Simulation summary

tetragonal tungsten trioxide (WO3) (No. 113) ((001) plane strained biaxially by +1.5%) was studied in HSE06, where its theoretical smallest direct gap equals 3.036 eV. Experiment gives unstrained WO3 (P21/c) a smallest direct gap of 3.5 eV (direct optical gap, photoelectrochemical).
Within DD-PBE0+SOC, tetragonal ordered Hf0.5Ti0.5O2 (No. 109) (+3.6% [001] uniaxial strain) is found to have a theoretical smallest direct gap of 4.127 eV.
Within SevenNet-l3i5 (machine-learned potential), orthorhombic PtAu5 (No. 65) (remark: without LO-TO splitting) is found to have a top optical phonon of 123 cm⁻¹.
Mg2Al3InSe8 (R-3m) was studied in PBEsol (remark: doubtful), where its static permittivity equals 12.6.
tetragonal Y2BiO2 (No. 139) ((100) plane strained biaxially by +2.4%) was studied in PBEsol, where its theoretical band gap equals 0.00 eV. Experiment gives unstrained Y2BiO2 (I4/mmm) a band gap of 0 eV (a metal, no gap).
Within HSEsol, tetragonal HfZr2Ru3 (No. 123) is found to have a theoretical band gap of 0.00 eV.
trigonal NbGaF6 (No. 149) ((0001) plane strained biaxially by +1.6%) was studied in PBEsol (remark: doubtful), where its volume equals 18.9 Å³ per atom.
cubic ordered Mg0.75Zn0.25O (No. 221) (biaxially strained by +2% in the (001) plane, cell otherwise fixed) was studied in HSE06, where its theoretical band gap equals 3.76 eV.